## amorphous Ga-Zn-O with Ga:Zn = 2:1, O atom (bonded to 2 Ga and 1 Zn at 1.81 to 1.99 Å) (the lower in coupling of 2 such), quenched structure 6, no defects
DFT-r2SCAN results
remark: such values missed their lab check; a learned potential made the glass; the sign means little, as η is near 1
¹⁷O quadrupole coupling constant (C_Q): -2.49 MHz
quadrupolar asymmetry: 0.94

## amorphous In-Ga-O with In:Ga = 1:5, O atom (bonded to 4 Ga at 1.90 to 2.13 Å), quenched structure 5, no defects
HSE06 on r²SCAN geometries results
remark: such values missed their lab check; a learned potential made the glass
¹⁷O quadrupole coupling constant (C_Q): -2.88 MHz

## amorphous phase of In-Ga-Zn-O with 10:1:1 cation stoichiometry, O atom (bonded to 2 In and 2 Zn; 2.64 Å from the defect) at an O vacancy (charge +2; the missing O was bonded to 2 In and 1 Zn; nearest metals Zn at 1.9 Å, In at 2.2 Å, In at 2.3 Å, In at 3.2 Å and In at 3.5 Å)
HSE06 on r²SCAN geometries results
remark: such values missed their lab check; a learned potential made the glass
¹⁷O quadrupole coupling constant (C_Q): 3.17 MHz

## amorphous In-Ga-O with In:Ga = 1:2, O atom (bonded to 2 In and 1 Ga; to 3 In and 1 Ga without the defect; 1.56 Å from the defect) at interstitial H (charge -1; as a hydroxyl; nearest metals In at 2.5 Å, In at 2.5 Å, In at 2.5 Å, Ga at 2.9 Å and Ga at 3.1 Å)
DFT-r2SCAN results
remark: such values missed their lab check; a learned potential made the glass; metals trap two of the electrons, and in HSE06 such forms are almost never as stable as charge +1; includes a lasting rearrangement of the glass
¹⁷O quadrupole coupling constant (C_Q): 3.92 MHz
quadrupolar asymmetry: 0.18

## amorphous phase of In-Ga-Zn-O with 4:1:1 cation stoichiometry, O atom (bonded to 2 In, 1 Ga and 1 Zn at 1.89 to 2.36 Å), quenched structure 6, no defects
DFT-r2SCAN results
remark: such values missed their lab check; a learned potential made the glass
¹⁷O quadrupole coupling constant (C_Q): 2.46 MHz
quadrupolar asymmetry: 0.37

## amorphous phase of In-Ga-Zn-O with 3:2:1 cation stoichiometry, O atom (bonded to 2 In, 1 Ga and 1 Zn; 3.41 Å from the defect) at interstitial H (charge +1; as a hydroxyl; nearest metals Ga at 2.4 Å, In at 2.6 Å, Ga at 2.7 Å, Ga at 3.1 Å and Ga at 3.2 Å)
HSE06 on r²SCAN geometries results
remark: such values missed their lab check; a learned potential made the glass; includes a lasting rearrangement of the glass
¹⁷O quadrupole coupling constant (C_Q): -0.80 MHz

## amorphous phase of In-Ga-Zn-O with 1:4:1 cation stoichiometry, O atom (bonded to 3 Ga at 1.86 to 1.95 Å), quenched structure 4, no defects
HSE06 on r²SCAN geometries results
remark: such values missed their lab check; a learned potential made the glass
¹⁷O quadrupole coupling constant (C_Q): 4.35 MHz

## amorphous In-Ga-O with In:Ga = 3:1, O atom (bonded to 4 In; 3.90 Å from the defect) at an O vacancy holding two H (charge +2; as one H on metal and a hydroxyl; the missing O was bonded to 3 In and 1 Ga; nearest metals In at 2.1 Å, Ga at 2.2 Å, In at 2.2 Å, In at 2.5 Å and In at 3.4 Å)
DFT-r2SCAN results
remark: such values missed their lab check; a learned potential made the glass
¹⁷O quadrupole coupling constant (C_Q): -1.41 MHz
quadrupolar asymmetry: 0.45

## amorphous In-Ga oxide (In:Ga = 1:1), O atom (bonded to 1 In and 2 Ga; 3.42 Å from the defect) at an O vacancy (charge 0; the missing O was bonded to 1 In and 2 Ga; nearest metals Ga at 1.5 Å, In at 1.6 Å, Ga at 2.6 Å, Ga at 3.3 Å and In at 3.4 Å)
DFT-r2SCAN results
remark: such values missed their lab check; a learned potential made the glass
¹⁷O quadrupole coupling constant (C_Q): 2.83 MHz
quadrupolar asymmetry: 0.70

## In₂O₃ with an amorphous structure, O atom (bonded to 3 In; 3.80 Å from the defect) at an O vacancy (charge +2; the missing O was bonded to 4 In; nearest metals In at 2.2 Å, In at 2.6 Å, In at 2.7 Å, In at 2.8 Å and In at 3.6 Å)
HSE06 on r²SCAN geometries results
remark: such values missed their lab check; a learned potential made the glass; includes a lasting rearrangement of the glass; the sign means little, as η is near 1
¹⁷O quadrupole coupling constant (C_Q): 4.41 MHz

## amorphous Ga-Zn-O with Ga:Zn = 1:2, O atom (bonded to 3 Ga; 3.31 Å from the defect) at interstitial H (charge -1; as a hydroxyl; nearest metals Ga at 2.3 Å, Ga at 2.5 Å, Ga at 2.5 Å, Zn at 3.0 Å and Zn at 3.5 Å)
DFT-r2SCAN results
remark: such values missed their lab check; a learned potential made the glass; metals trap two of the electrons, and in HSE06 such forms are almost never as stable as charge +1
¹⁷O quadrupole coupling constant (C_Q): 6.07 MHz
quadrupolar asymmetry: 0.25

## amorphous phase of In-Ga-Zn-O with 5:1:6 cation stoichiometry, O atom (bonded to 2 In and 2 Zn at 1.96 to 2.19 Å), quenched structure 5, no defects
DFT-r2SCAN results
remark: such values missed their lab check; a learned potential made the glass
¹⁷O quadrupole coupling constant (C_Q): -1.38 MHz
quadrupolar asymmetry: 0.77

## amorphous In-Zn-O with In:Zn = 1:2, O atom (bonded to 4 Zn; 2.81 Å from the defect) at an O vacancy (charge 0; the missing O was bonded to 3 In and 2 Zn; nearest metals Zn at 1.6 Å, In at 1.9 Å, In at 2.4 Å, Zn at 2.4 Å and In at 2.7 Å)
HSE06 on r²SCAN geometries results
remark: such values missed their lab check; a learned potential made the glass; includes a lasting rearrangement of the glass
¹⁷O quadrupole coupling constant (C_Q): -3.12 MHz

## amorphous In-Zn-O with In:Zn = 1:5, O atom (bonded to 4 Zn at 1.88 to 2.13 Å), quenched structure 4, no defects
DFT-r2SCAN results
remark: such values missed their lab check; a learned potential made the glass
¹⁷O quadrupole coupling constant (C_Q): 3.60 MHz
quadrupolar asymmetry: 0.52

## amorphous In-Zn-O with In:Zn = 2:1, O atom (bonded to 3 In and 1 Zn; 3.05 Å from the defect) at interstitial H (charge -1; as a hydroxyl; nearest metals In at 2.4 Å, In at 2.5 Å, In at 2.6 Å, Zn at 2.6 Å and In at 2.9 Å)
HSE06 on r²SCAN geometries results
remark: such values missed their lab check; a learned potential made the glass; the structure isn't a minimum in HSE06; it may ionize in a larger cell; metals trap two of the electrons, and in HSE06 such forms are almost never as stable as charge +1; includes a lasting rearrangement of the glass
¹⁷O quadrupole coupling constant (C_Q): 2.85 MHz

## amorphous phase of In-Ga-Zn-O with 1:3:2 cation stoichiometry, O atom (bonded to 1 In and 2 Ga at 1.84 to 2.18 Å), quenched structure 8, no defects
HSE06 on r²SCAN geometries results
remark: such values missed their lab check; a learned potential made the glass
¹⁷O quadrupole coupling constant (C_Q): 4.89 MHz

## amorphous In-Ga-Zn oxide (In:Ga:Zn = 1:1:4), O atom (bonded to 4 Zn; 2.49 Å from the defect) at an O vacancy with one H 2.1 Å away (charge -1; as H on metal; the missing O was bonded to 1 Ga and 2 Zn; the metals nearest to the vacant site are Ga at 1.5 Å, Zn at 1.6 Å, Zn at 1.9 Å, Ga at 3.3 Å and Zn at 3.4 Å)
LAK on r²SCAN geometries results
remark: such values missed their lab check; a learned potential made the glass; it may ionize in a larger cell; metals trap two of the electrons, and in HSE06 such forms are almost never as stable as charge +1; the sign means little, as η is near 1
¹⁷O quadrupole coupling constant (C_Q): -2.04 MHz

## amorphous In-Ga-Zn oxide (In:Ga:Zn = 1:1:2), O atom (bonded to 1 Ga and 2 Zn; 3.87 Å from the defect) at an O vacancy (charge 0; the missing O was bonded to 1 Ga and 2 Zn; nearest metals Zn at 1.6 Å, Ga at 1.6 Å, Zn at 2.1 Å, Zn at 3.3 Å and Ga at 3.3 Å)
HSE06 on r²SCAN geometries results
remark: such values missed their lab check; a learned potential made the glass; includes a lasting rearrangement of the glass
¹⁷O quadrupole coupling constant (C_Q): -2.81 MHz

## amorphous phase of In-Ga-Zn-O with 1:3:6 cation stoichiometry, O atom (bonded to 2 Ga and 2 Zn; 3.00 Å from the defect) at an O vacancy holding one H (charge -1; as H on metal; the missing O was bonded to 1 In, 1 Ga and 2 Zn; nearest metals Zn at 1.9 Å, Zn at 2.0 Å, Ga at 2.0 Å, In at 2.2 Å and Zn at 2.8 Å)
LAK on r²SCAN geometries results
remark: such values missed their lab check; a learned potential made the glass; it may ionize in a larger cell; metals trap two of the electrons, and in HSE06 such forms are almost never as stable as charge +1
¹⁷O quadrupole coupling constant (C_Q): 3.68 MHz

## amorphous phase of In-Ga-Zn-O with 2:1:2 cation stoichiometry, O atom (neighbours Ga at 1.85 Å (which has 4 O), Ga at 1.85 Å (4 O), In at 2.31 Å (5 O); 2.44 Å from the defect) at an O vacancy (charge 0; the missing O was bonded to 2 In and 2 Ga; nearest metals In at 1.9 Å, Ga at 2.1 Å, Ga at 2.2 Å, In at 2.4 Å and Zn at 2.9 Å)
DFT-r2SCAN results
remark: such values missed their lab check; a learned potential made the glass; it may ionize in a larger cell
¹⁷O quadrupole coupling constant (C_Q): 5.32 MHz
quadrupolar asymmetry: 0.52

## amorphous In-Zn oxide (In:Zn = 1:3), O atom (bonded to 3 In and 1 Zn; 3.11 Å from the defect) at an O vacancy (charge +2; the missing O was bonded to 1 In and 3 Zn; nearest metals Zn at 2.1 Å, Zn at 2.1 Å, In at 2.5 Å, Zn at 2.8 Å and In at 3.3 Å)
HSE06 on r²SCAN geometries results
remark: such values missed their lab check; a learned potential made the glass
¹⁷O quadrupole coupling constant (C_Q): 2.62 MHz

## amorphous Ga-Zn-O with Ga:Zn = 1:5, O atom (bonded to 4 Zn at 1.91 to 1.98 Å), quenched structure 6, no defects
HSE06 on r²SCAN geometries results
remark: such values missed their lab check; a learned potential made the glass
¹⁷O quadrupole coupling constant (C_Q): 0.99 MHz

## amorphous InGaZnO₄ quenched at 3 K/ps, O atom (bonded to 1 In and 2 Ga at 1.82 to 2.13 Å), quenched structure 6, no defects
HSE06 on r²SCAN geometries results
remark: such values missed their lab check; a learned potential made the glass
¹⁷O quadrupole coupling constant (C_Q): 6.21 MHz

## amorphous phase of In-Ga-Zn-O with 2:1:3 cation stoichiometry, O atom (bonded to 4 Zn; 3.06 Å from the defect) at an O vacancy holding one H (charge +1; as H on metal; the missing O was bonded to 1 Ga and 3 Zn; nearest metals Zn at 1.8 Å, Zn at 2.0 Å, Zn at 2.3 Å, Ga at 2.9 Å and Zn at 3.4 Å)
HSE06 on r²SCAN geometries results
remark: such values missed their lab check; a learned potential made the glass
¹⁷O quadrupole coupling constant (C_Q): -2.87 MHz

## amorphous Ga-Zn-O with Ga:Zn = 1:1, O atom (bonded to 2 Ga and 1 Zn; 3.23 Å from the defect) (the lower in coupling of 2 such) at an O vacancy with one H 2.4 Å away (charge -1; as H on metal; the missing O was bonded to 1 Ga and 2 Zn; the metals nearest to the vacant site are Ga at 1.4 Å, Zn at 1.6 Å, Zn at 1.7 Å, Ga at 3.3 Å and Ga at 3.4 Å)
HSE06 on r²SCAN geometries results
remark: such values missed their lab check; a learned potential made the glass; metals trap two of the electrons
¹⁷O quadrupole coupling constant (C_Q): 5.03 MHz

## amorphous In-Ga-Zn oxide (In:Ga:Zn = 2:3:1), O atom (bonded to 1 In, 1 Ga and 1 Zn; 3.21 Å from the defect) at interstitial H (charge +1; as a hydroxyl; nearest metals Ga at 2.6 Å, In at 2.7 Å, In at 2.7 Å, Zn at 3.2 Å and Ga at 3.2 Å)
LAK on r²SCAN geometries results
remark: such values missed their lab check; a learned potential made the glass; includes a lasting rearrangement of the glass; the sign means little, as η is near 1
¹⁷O quadrupole coupling constant (C_Q): -2.16 MHz

## amorphous In-Zn-O with In:Zn = 1:1, O atom (bonded to 3 In; 3.52 Å from the defect) at interstitial H (charge -1; as a hydroxyl; nearest metals Zn at 2.5 Å, In at 2.6 Å, In at 2.8 Å, Zn at 2.8 Å and In at 3.5 Å)
DFT-r2SCAN results
remark: such values missed their lab check; a learned potential made the glass; it may ionize in a larger cell; metals trap two of the electrons, and in HSE06 such forms are almost never as stable as charge +1; includes a lasting rearrangement of the glass
¹⁷O quadrupole coupling constant (C_Q): 5.81 MHz
quadrupolar asymmetry: 0.32

## amorphous Ga-Zn-O with Ga:Zn = 5:1, O atom (bonded to 2 Ga and 2 Zn; 2.89 Å from the defect) at interstitial H (charge -1; as H on metal; nearest metals Ga at 1.5 Å, Zn at 2.2 Å, Ga at 2.7 Å, Ga at 3.0 Å and Ga at 3.3 Å)
LAK on r²SCAN geometries results
remark: such values missed their lab check; a learned potential made the glass; usually not the lowest form at this charge; includes a lasting rearrangement of the glass
¹⁷O quadrupole coupling constant (C_Q): 4.67 MHz

## amorphous In-Ga oxide (In:Ga = 2:1), O atom (bonded to 3 In and 1 Ga at 1.90 to 2.56 Å), defect-free, quenched sample 3
HSE06 on r²SCAN geometries results
remark: such values missed their lab check; a learned potential made the glass
¹⁷O quadrupole coupling constant (C_Q): 3.19 MHz

## amorphous In-Zn-O with In:Zn = 5:1, O atom (bonded to 4 In; 3.61 Å from the defect) at an O vacancy (charge +2; the missing O was bonded to 3 In; nearest metals In at 2.5 Å, In at 2.6 Å, In at 2.6 Å, In at 3.4 Å and In at 3.4 Å)
HSE06 on r²SCAN geometries results
remark: such values missed their lab check; a learned potential made the glass
¹⁷O quadrupole coupling constant (C_Q): -3.21 MHz

## amorphous phase of In-Ga-Zn-O with 1:2:1 cation stoichiometry, O atom (bonded to 2 Ga and 1 Zn; to 2 Ga and 2 Zn without the defect; 3.46 Å from the defect) at an O vacancy with one H 3.3 Å away (charge -1; as H on metal; the missing O was bonded to 2 Ga and 1 Zn; the metals nearest to the vacant site are In at 1.5 Å, Ga at 1.8 Å, Zn at 2.1 Å, In at 3.2 Å and Ga at 3.3 Å)
HSE06 on r²SCAN geometries results
remark: such values missed their lab check; a learned potential made the glass; metals trap two of the electrons, and in HSE06 such forms are almost never as stable as charge +1
¹⁷O quadrupole coupling constant (C_Q): 4.48 MHz